DFT results

In3Al2As3Sb2 (Imm2) / DFT-PBEsol (remark: doubtful: the gap is so narrow that the bands may be crossed or inverted) / computed band gap 0.13 eV